Calculated properties

With LDA, we obtain for Ba2O6SnTi in P4/mmm ((001)-plane biaxial strain: -1.5%) a volume per atom of 12.8 Å3/atom. With MACE-MPA-0 (machine-learned potential), we obtain for Ta4RhAl11 in C222 a lowest ω_opt(Γ) (< 0 if imaginary) of 57.30 cm-1. With PBEsol, we obtain for AlInO3 in R32 ((10-10)-plane biaxial strain: -2%) a volume per atom of 10.3 Å3/atom. With r2SCAN, we obtain for Ti2TaPd3Ge3 in Amm2 (+1.5% biaxial strain in the (100) plane) a computed energy gap of 0.00 eV. Calculations on Ga3AlAs4 in Pmm2 with GFN1-xTB (tight binding) yield a volume per atom of 23.4 Å3/atom. With PBEsol, we obtain for Pb2Se3Sn4Te3 in P2/m ((001)-plane biaxial strain: -2.4%) an a-axis lattice constant of 7.352 Å, a lattice parameter b of 4.262 Å, a cell parameter along the c axis of 11.00 Å, a density ρ of 7.272 g/cm³, a mean NN distance of 3.015 Å and a min. Te–1NN distance of 3.066 Å. With WC, we obtain for C2NbSi in P3m1 a DOS near EF (about ±0.4 eV) of 0.324 states/eV per atom. With HSE06, we obtain for a two-dimensional (2D) nanosheet of HfS3SeZr a computed minimum direct band gap of 1.488 eV. With PBEsol, we obtain for AlLa2O6Sc in P4/mmm an elastic stiffness c13 of 99.40 GPa, an elastic stiffness c33 of 367.9 GPa, an elastic stiffness c44 of 30.28 GPa, a νH of 0.332, an isotropic aggregate VP of 6.715 km/s and a speed of sound (shear waves, polycrystal) of 3.365 km/s. Calculations on O4SiSn in Cmmm ((010)-plane biaxial strain: +1.2%) with PBEsol (remark: without LO-TO splitting) yield a highest Γ-point phonon frequency of 806 cm-1. Calculations on CSnTi2 MAX phase (shear strain of +4.5% between the [0001] and [1-100] directions) with PW91 yield a DOS near EF (about ±0.2 eV) of 0.480 states/eV per atom. Calculations on Ni3PtSi8 in P4/mmm with SevenNet-l3i5 (machine-learned potential) (remark: without LO-TO splitting) yield a highest Γ-point phonon frequency of 349 cm-1.